{"formula": "CoPt5", "sg": "#123", "xc": "BEEF-vdW", "remark": "doubtful", "volume [Å³/atom]": 15.2}